DFT results

Q: What does DFT-r2SCAN give for AlPd4Ag2 (space group P1)?
A: The mean distance from Pd to its 12 nearest neighbours is 2.791 Å.

Q: What does DFT-HSE06 give for sulfur on the oxygen site (S_O) (site 1 of 4) in Cd3LiKO4 (space group Cm) (1 out of 12)?
A: The lattice constant a is 12.09 Å, the lattice constant b is 3.697 Å, the lattice constant c is 8.835 Å, the mean distance from the doped site to its 4 nearest neighbours is 2.472 Å and the change in volume per atom is 4.233 %.

Q: What does DFT-r2SCAN give for the (100) surface plane of CrMo8W2 (space group C2/m) (7.6 Å thick film)?
A: The density of states within about 0.2 eV of the Fermi level is 0.881 states/eV per atom.

Task: estimate the vdW-DF-cx result for the neutral thallium self-interstitial (Tl_i) in Tl2HgF2 (space group I4/mmm) (25-atom supercell, elemental reference states) (remark: doubtful: it includes the strain energy of another functional's geometry).
Answer: defect formation energy 1.0 eV

Task: estimate the HISS result for the (110) surface plane of HfIn2Cl2Br4 (space group C2/m) (11.7 Å thick film).
Answer: electron affinity 3.3 eV

Q: What does WC give for the (010) surface of NaO2Br (space group P21/c) (11.3 Å film)?
A: The ionization potential is 4.2 eV.

Task: estimate the SCAN result for cadmium on the bismuth site (Cd_Bi) (site 3 of 4) in Ta2Bi4O11 (space group P-1) (1 out of 8).
Answer: net spin moment of the cell 1 μB and largest spin moment on one atom 0.158 μB

Q: What does DFT-r2SCAN give for Al8AgWTi2 (space group P4mm)?
A: The density of states within about 0.4 eV of the Fermi level is 0.477 states/eV per atom, the spin polarisation near the Fermi level is 1.68 % and the largest spin moment on one atom is 0.737 μB.

Q: What does DFT (LDA) give for the (100) surface plane of Ni2Co7Ir (space group C2/m) (6.2 Å thick film)?
A: The density of states within about 0.2 eV of the Fermi level is 1.472 states/eV per atom, the spin polarisation near the Fermi level is -51.63 % and the largest spin moment on one atom is 1.773 μB.

Task: estimate the DFT-HSE06 result for magnesium on the silver site (Mg_Ag) in AgPd2Ca3 (space group P4/mmm) (1 out of 4).
Answer: density of states within about 0.4 eV of the Fermi level 0.329 states/eV per atom

Task: estimate the DFT (LDA) result for the (11-20) surface of Sc2SbTe (space group R3m) (4.0 Å film).
Answer: density of states within about 0.2 eV of the Fermi level 1.008 states/eV per atom

Q: What does DFT-r2SCAN give for the (110) surface plane of Ge3Se4 (space group C2/m) (10.7 Å thick film)?
A: The density of states within about 0.2 eV of the Fermi level is 0.209 states/eV per atom.

Q: What does DFT-r2SCAN give for Ga6Sc5YO18 (space group P3)?
A: The energy of mixing from YGaO3 and ScGaO3 in the P63cm structure is 2.224 meV/atom.

Task: estimate the HISS result for MoTi3N2 (space group C2/m).
Answer: density of states within about 0.4 eV of the Fermi level 0.320 states/eV per atom

Task: estimate the OFR2 result for Ga3IrCa (space group I4mm).
Answer: density of states within about 0.4 eV of the Fermi level 0.455 states/eV per atom

Q: What does DFT-r2SCAN give for Nb substituting for W in HfWO5 (space group Cc) (1 in 4)?
A: The lattice constant a is 12.99 Å, the lattice constant b is 4.907 Å, the lattice constant c is 5.610 Å, the mean distance from the doped site to its 6 nearest neighbours is 2.024 Å and the change in volume per atom is 0.187 %.

Q: What does BEEF-vdW give for the (001) surface plane of RuY3Ba (space group Pmma) (19.9 Å thick film)?
A: The work function is 2.9 eV.

Task: estimate the DFT-HSE06 result for the (100) surface of CaLa2ThN4 (space group I4/mmm) (10.2 Å film).
Answer: mean distance to the nearest neighbour 2.387 Å, distance between the film's outermost nuclei 7.754 Å and shortest distance between two atoms 2.310 Å

Q: What does DFT-r2SCAN give for BaTiS4 (space group C2/c)?
A: The volume is 28 Å³ per atom.

Task: estimate the DFT-r2SCAN result for La3Sc3As2S (space group Cm) (remark: doubtful: the cells may differ in a second way, such as a distortion that only some of them made, so their differences needn't come from the stated change).
Answer: lattice constant a 11.59 Å and lattice constant c 10.08 Å

Task: estimate the DFT-r2SCAN result for the (110) surface plane of InAgAu2Y3Mg2 (space group Amm2) (7.7 Å thick film).
Answer: surface energy 1.2 J/m²

Q: What does vdW-DF give for a two-dimensional structure of CrCoS2Br2 (space group P21/m) (number of layers: 1)?
A: The ionization potential is 5.7 eV.

Q: What does PBE0-1/3 give for SrCa2PSb (space group P4mm)?
A: The theoretical band gap is 3.1 eV.

Q: What does DFT (LDA) give for Hg3PbTe4 (space group Pm-3m)?
A: The density of states within about 0.4 eV of the Fermi level is 0.417 states/eV per atom, the shear modulus (Hill average) is 24.26 GPa, the Young's modulus (Hill average) is 65.21 GPa, the highest zone-centre vibration of the computed cell is 139.4 cm⁻¹, the transverse speed of sound in a polycrystal is 1.557 km/s and the elastic Debye temperature is 172.8 K.

Task: estimate the PET-MAD-S 1.6 (machine-learned potential) result for the (110) surface of Sc5SnBi4 (space group I4/m) (19.8 Å film).
Answer: surface energy 0.8 J/m²

Task: estimate the PET-OMAD-S (machine-learned potential) result for the neutral selenium vacancy (V_Se) (site 4 of 8) in a sheet of SnTaZr2Se8 (36-atom supercell, elemental reference states).
Answer: defect formation energy 2.2 eV

Task: estimate the DFT-r2SCAN result for the neutral fluorine vacancy (V_F) (site 1 of 3) in AgTiF6 (space group P-1) (32 atoms/cell).
Answer: mean outward shift of the defect site's first shell of neighbours 0.093 Å and largest shift of a host atom 2.161 Å

Q: What does DFT-PBEsol give for a neutral bismuth antisite on the cobalt site (Bi_Co) in BiZnCoLa2 (space group P4/mmm) (30 atoms/cell)?
A: The density of states within about 0.4 eV of the Fermi level is 0.436 states/eV per atom.

Task: estimate the optB86b-vdW result for GaCuPt2 (space group I4/mmm) (remark: doubtful: it includes the strain energy of another functional's geometry).
Answer: energy of formation -0.5 eV per atom

Q: What does PET-OMAD-S (machine-learned potential) give for RuIrMo6Nb8 (space group Fmmm)?
A: The transverse speed of sound in a polycrystal is 2.715 km/s and the elastic Debye temperature is 359.3 K.

Task: estimate the r2SCAN+D3(BJ)+SOC result for tellurium on the sulfur site (Te_S) in a sheet of BiInS (1 out of 12) (remark: doubtful: it includes the strain energy of another functional's geometry).
Answer: substitution energy 0.6 eV

Task: estimate the DFT-HSE06 result for Rb3HCl2 (space group P-3m1).
Answer: lattice constant a 4.579 Å, lattice constant c 11.23 Å, density 2.674 g/cm³, mean distance to the nearest neighbour 3.212 Å and shortest distance between two atoms 3.127 Å